| Formula | Symmetry | Method | Result |
|---|---|---|---|
| C1 Nb2 S2 | R-3m | r²SCAN+rVV10 | Nb 4d partial density of states at the Fermi level per eV per Nb atom 0.41; C 2p partial density of states at the Fermi level per eV per C atom 0.14; S 3p partial density of states at the Fermi level per eV per S atom 0.27 |
| Mn1 S1 Se1 | C2/m | r²SCAN+rVV10 | Mn 3d partial density of states at the Fermi level per eV per Mn atom 0.076; Se 4p partial density of states at the Fermi level per eV per Se atom 0.17; S 3p partial density of states at the Fermi level per eV per S atom 0.097 |
| Ag6 Ca1 Ga6 | Immm | r2SCAN meta-GGA | Ca 3d partial density of states at the Fermi level per eV per Ca atom 0.40; Ag 4d partial density of states at the Fermi level per eV per Ag atom 0.053; Ga 4s partial density of states at the Fermi level per eV per Ga atom 0.094; Ga 4p partial density of states at the Fermi level per eV per Ga atom 0.28 |
| Ho2 In1 Ni2 | P4/mbm | r2SCAN meta-GGA | Ho 5d partial density of states at the Fermi level per eV per Ho atom 0.53; Ni 3d partial density of states at the Fermi level per eV per Ni atom 0.41; In 5s partial density of states at the Fermi level per eV per In atom 0.031; In 5p partial density of states at the Fermi level per eV per In atom 0.59 |
| ZrSb | P213 | r2SCAN meta-GGA | Zr 4d partial density of states at the Fermi level per eV per Zr atom 0.69; Sb 5s partial density of states at the Fermi level per eV per Sb atom 0.014; Sb 5p partial density of states at the Fermi level per eV per Sb atom 0.13 |
| V2Mn | Cmcm | r2SCAN meta-GGA | V 3d partial density of states at the Fermi level per eV per V atom 0.47; Mn 3d partial density of states at the Fermi level per eV per Mn atom 0.29 |
| Sc4Ta2In3N3 | C2/c | r2SCAN meta-GGA | Sc 3d partial density of states at the Fermi level per eV per Sc atom 0.31; Ta 5d partial density of states at the Fermi level per eV per Ta atom 0.46; In 5s partial density of states at the Fermi level per eV per In atom 0.028; In 5p partial density of states at the Fermi level per eV per In atom 0.15; N 2p partial density of states at the Fermi level per eV per N atom 0.036 |
| Zr2CuGa2 | P4/mbm | r2SCAN meta-GGA | Zr 4d partial density of states at the Fermi level per eV per Zr atom 0.63; Cu 3d partial density of states at the Fermi level per eV per Cu atom 0.13; Ga 4s partial density of states at the Fermi level per eV per Ga atom 0.022; Ga 4p partial density of states at the Fermi level per eV per Ga atom 0.21 |
| Co12 P7 Sc2 | P-6 | r2SCAN meta-GGA | Sc 3d partial density of states at the Fermi level per eV per Sc atom 0.38; Co 3d partial density of states at the Fermi level per eV per Co atom 0.44; P 3p partial density of states at the Fermi level per eV per P atom 0.13 |
| In1 Ni2 Sc4 Si4 | C2/m | r2SCAN meta-GGA | Sc 3d partial density of states at the Fermi level per eV per Sc atom 0.41; Ni 3d partial density of states at the Fermi level per eV per Ni atom 0.39; In 5s partial density of states at the Fermi level per eV per In atom 0.016; In 5p partial density of states at the Fermi level per eV per In atom 0.10; Si 3p partial density of states at the Fermi level per eV per Si atom 0.17 |
| Ni2 Sn1 V1 | C2/m | r2SCAN meta-GGA | Ni 3d partial density of states at the Fermi level per eV per Ni atom 0.40; V 3d partial density of states at the Fermi level per eV per V atom 1.29; Sn 5s partial density of states at the Fermi level per eV per Sn atom 0.033; Sn 5p partial density of states at the Fermi level per eV per Sn atom 0.16 |
| Ag1 Ga1 Pd4 | Cmmm | r2SCAN meta-GGA | Pd 4d partial density of states at the Fermi level per eV per Pd atom 0.30; Ag 4d partial density of states at the Fermi level per eV per Ag atom 0.068; Ga 4s partial density of states at the Fermi level per eV per Ga atom 0.099; Ga 4p partial density of states at the Fermi level per eV per Ga atom 0.26 |
| Ba2 Sn1 Zn2 | Cmmm | r2SCAN meta-GGA | Ba 5d partial density of states at the Fermi level per eV per Ba atom 0.56; Zn 3d partial density of states at the Fermi level per eV per Zn atom 0.004; Sn 5s partial density of states at the Fermi level per eV per Sn atom 0.027; Sn 5p partial density of states at the Fermi level per eV per Sn atom 0.58 |
| As1 Nd1 S1 | Pnma | r2SCAN meta-GGA | Nd 5d partial density of states at the Fermi level per eV per Nd atom 0.004; As 4s partial density of states at the Fermi level per eV per As atom 0.002; As 4p partial density of states at the Fermi level per eV per As atom 0.006; S 3p partial density of states at the Fermi level per eV per S atom 0.001 |
| Ag1 Ga2 Ir2 | P4/mbm | r2SCAN meta-GGA | Ir 5d partial density of states at the Fermi level per eV per Ir atom 0.49; Ag 4d partial density of states at the Fermi level per eV per Ag atom 0.090; Ga 4s partial density of states at the Fermi level per eV per Ga atom 0.036; Ga 4p partial density of states at the Fermi level per eV per Ga atom 0.30 |
| In1 La2 Rh2 | P4/mbm | r2SCAN meta-GGA | La 5d partial density of states at the Fermi level per eV per La atom 0.50; La 4f partial density of states at the Fermi level per eV per La atom 0.071; Rh 4d partial density of states at the Fermi level per eV per Rh atom 0.38; In 5s partial density of states at the Fermi level per eV per In atom 0.048; In 5p partial density of states at the Fermi level per eV per In atom 0.45 |
| Hf3 Pt12 Sc1 | P4/mmm | r2SCAN meta-GGA | Sc 3d partial density of states at the Fermi level per eV per Sc atom 0.056; Hf 5d partial density of states at the Fermi level per eV per Hf atom 0.072; Pt 5d partial density of states at the Fermi level per eV per Pt atom 0.30 |
| Hf3 Mg1 N8 Zr4 | R-3m | r2SCAN meta-GGA | Hf 5d partial density of states at the Fermi level per eV per Hf atom 0.31; Zr 4d partial density of states at the Fermi level per eV per Zr atom 0.61; N 2p partial density of states at the Fermi level per eV per N atom 0.099 |
| Ba1 Cu1 Sb1 | P6$_3$/mmc | r²SCAN+rVV10 | Ba 5d partial density of states at the Fermi level per eV per Ba atom 0.11; Cu 3d partial density of states at the Fermi level per eV per Cu atom 0.010; Sb 5s partial density of states at the Fermi level per eV per Sb atom 0.00; Sb 5p partial density of states at the Fermi level per eV per Sb atom 0.036 |
| Mn2 S4 Zn1 | Fd-3m | r2SCAN meta-GGA | Zn 3d partial density of states at the Fermi level per eV per Zn atom 0.018; Mn 3d partial density of states at the Fermi level per eV per Mn atom 0.50; S 3p partial density of states at the Fermi level per eV per S atom 0.45 |
| C1 Ni1 Rh2 Zn1 | P4/mmm | r2SCAN meta-GGA | Ni 3d partial density of states at the Fermi level per eV per Ni atom 0.21; Rh 4d partial density of states at the Fermi level per eV per Rh atom 0.16; Zn 3d partial density of states at the Fermi level per eV per Zn atom 0.002; C 2p partial density of states at the Fermi level per eV per C atom 0.044 |
| Sb3 Sn3 Zr10 | P-62m | r2SCAN meta-GGA | Zr 4d partial density of states at the Fermi level per eV per Zr atom 0.86; Sn 5s partial density of states at the Fermi level per eV per Sn atom 0.010; Sn 5p partial density of states at the Fermi level per eV per Sn atom 0.070; Sb 5s partial density of states at the Fermi level per eV per Sb atom 0.012; Sb 5p partial density of states at the Fermi level per eV per Sb atom 0.061 |
| C4 Mn16 Si1 | C2/m | r2SCAN meta-GGA | Mn 3d partial density of states at the Fermi level per eV per Mn atom 0.43; Si 3p partial density of states at the Fermi level per eV per Si atom 0.15; C 2p partial density of states at the Fermi level per eV per C atom 0.073 |
| Ti8NiRh3 | P4/mmm | r2SCAN meta-GGA | Ti 3d partial density of states at the Fermi level per eV per Ti atom 0.47; Ni 3d partial density of states at the Fermi level per eV per Ni atom 0.44; Rh 4d partial density of states at the Fermi level per eV per Rh atom 0.18 |
| Sr2Au3ZnGe4 | P-4m2 | r2SCAN meta-GGA | Sr 4d partial density of states at the Fermi level per eV per Sr atom 0.25; Au 5d partial density of states at the Fermi level per eV per Au atom 0.12; Zn 3d partial density of states at the Fermi level per eV per Zn atom 0.012; Ge 4s partial density of states at the Fermi level per eV per Ge atom 0.056; Ge 4p partial density of states at the Fermi level per eV per Ge atom 0.46 |
| ordered Ba$_{0.125}$Sr$_{0.875}$NbO$_3$ | Pm-3m | r2SCAN meta-GGA | Ba 5d partial density of states at the Fermi level per eV per Ba atom 0.062; Sr 4d partial density of states at the Fermi level per eV per Sr atom 0.050; Nb 4d partial density of states at the Fermi level per eV per Nb atom 1.02; O 2p partial density of states at the Fermi level per eV per O atom 0.057 |
| Al1 Ga2 Pt4 Y1 | R-3m | r2SCAN meta-GGA | Y 4d partial density of states at the Fermi level per eV per Y atom 0.34; Pt 5d partial density of states at the Fermi level per eV per Pt atom 0.12; Ga 4s partial density of states at the Fermi level per eV per Ga atom 0.035; Ga 4p partial density of states at the Fermi level per eV per Ga atom 0.21; Al 3p partial density of states at the Fermi level per eV per Al atom 0.15 |
| Ba6 In1 Mg5 | Immm | r2SCAN meta-GGA | Ba 5d partial density of states at the Fermi level per eV per Ba atom 0.91; In 5s partial density of states at the Fermi level per eV per In atom 0.032; In 5p partial density of states at the Fermi level per eV per In atom 1.09 |
| Ge2 La3 Pt4 | C2/m | r2SCAN meta-GGA | La 5d partial density of states at the Fermi level per eV per La atom 0.49; La 4f partial density of states at the Fermi level per eV per La atom 0.088; Pt 5d partial density of states at the Fermi level per eV per Pt atom 0.28; Ge 4s partial density of states at the Fermi level per eV per Ge atom 0.040; Ge 4p partial density of states at the Fermi level per eV per Ge atom 0.78 |
| Fe2 Ni8 Pd1 | C2/m | r2SCAN meta-GGA | Fe 3d partial density of states at the Fermi level per eV per Fe atom 0.44; Ni 3d partial density of states at the Fermi level per eV per Ni atom 0.83; Pd 4d partial density of states at the Fermi level per eV per Pd atom 0.49 |
| Mo1 Nb6 Sn1 | Pm-3 | r2SCAN meta-GGA | Nb 4d partial density of states at the Fermi level per eV per Nb atom 0.62; Mo 4d partial density of states at the Fermi level per eV per Mo atom 0.64; Sn 5s partial density of states at the Fermi level per eV per Sn atom 0.018; Sn 5p partial density of states at the Fermi level per eV per Sn atom 0.078 |
| Au5 Mn3 | C2/m | r2SCAN meta-GGA | Mn 3d partial density of states at the Fermi level per eV per Mn atom 0.26; Au 5d partial density of states at the Fermi level per eV per Au atom 0.071 |